Simulation summary

Calculations on an isolated slab with 6 metal-atom layers built from bulk ferroelectric Pca21 Hf0.5Zr0.5O2 in the (001) orientation (P ∥ c, Hf/Zr layer-ordered, 1×2 supercell, passivated by 2 OH⁻ on the +P face and 2 H⁺ on the −P face, 2 Lu_Hf + 1 V_O per 53 Å², dopants in the top cation layer of the +P face) with one-shot HSE06 on r²SCAN+rVV10 orbitals and geometries (remark: not checked against measurements; includes a lasting rearrangement of the host) yield a Lu solution energy with bixbyite Lu2O3 as source and monoclinic HfO2 as sink of -0.107 eV per Lu.